With GGA-PBE, we obtain for Rb3Na2Br5 (I4/mmm) (at 6 GPa) a conduction-band effective mass of 0.34 m₀.
Calculations on monoclinic MgZn<sub>3</sub>O<sub>4</sub> (Pm, #6) (biaxial ε<sub>∥</sub> = +1.5%, (010) plane) with PBEsol+D3 yield a conduction-band effective mass of 0.20 m₀.
With GGA-PBE, we obtain for rhombohedral Li<sub>16</sub>Ta<sub>2</sub>N<sub>8</sub>O (R-3, #148) a conduction-band effective mass of 0.80 m₀.
Calculations on rhombohedral Li<sub>2</sub>TaAsO<sub>6</sub> (R-3, #148) (keeping the Li<sub>2</sub>TaNbO<sub>6</sub> lattice) with revTPSS yield a conduction-band effective mass of 0.57 m₀.
With mBJ, we obtain for hexagonal Y<sub>2</sub>GaAlO<sub>6</sub> (P-6m2, #187) (keeping the Sc<sub>2</sub>GaAlO<sub>6</sub> lattice) a conduction-band effective mass of 0.62 m₀.
With GGA-PBEsol, we obtain for GaAlO3 (Cm) (+2% biaxial strain in the (001) plane, other dimensions held) a conduction-band effective mass of 0.30 m₀.
Calculations on Si2GeO6 (C222) (+2% biaxial strain in the (010) plane, other dimensions held) with GGA-PBEsol yield a conduction-band effective mass of 0.54 m₀.
Calculations on Mg5ZnSe6 (Cmmm) with mBJ (remark: doubtful) yield a conduction-band effective mass of 0.37 m₀.
Calculations on tetragonal PbSnHf<sub>2</sub>O<sub>6</sub> (P4/mmm, #123) with revPBE (remark: doubtful) yield a conduction-band effective mass of 0.27 m₀.
Calculations on monoclinic Pb<sub>3</sub>SnO<sub>4</sub> (Pm, #6) (biaxial ε<sub>∥</sub> = +1%, (001) plane) with rev-vdW-DF2 (remark: doubtful: the k-points may have missed a band edge, or a crossing of bands) yield a conduction-band effective mass of 0.44 m₀.
With GGA-PBE, we obtain for orthorhombic HfWO<sub>5</sub> (Pmn2<sub>1</sub>, #31) (biaxial ε<sub>∥</sub> = +2%, (100) plane) a conduction-band effective mass of 0.85 m₀.
Calculations on rhombohedral Pb<sub>3</sub>VPO<sub>8</sub> (R3m, #160) with rev-vdW-DF2 yield a conduction-band effective mass of 1.23 m₀.